DFT results

ferroselite (iron diselenide) by LDA → elastic constant C33 280 GPa, elastic constant C44 80.6 GPa, elastic constant C66 139 GPa